Task: estimate the r²SCAN result for the point defect Mo_i in tetragonal PbTiO3 (remark: the spin is unsure; a lower state may be missing).
Answer: local moment on the Mo atom (charge +2, in its PAW sphere) 2.55 μB